Simulation summary

compound & symmetry & functional & elastic stiffness coefficient c$_{44}$ [GPa] & ν$_{VRH}$ & longitudinal sound velocity v$_{l}$ (polycrystalline) [km/s] & v$_{t}$ (polycrystal) [km/s] & Debye temperature Θ$_{D}$ from the average sound velocity [K] \\
\hline
Hg$_{2}$SSe$_{3}$Zn$_{2}$ & P3m1 & PET-MAD-S 1.6 (machine-learned potential) & 17.14 & 0.338 & 3.504 & 1.732 & 197.4 \\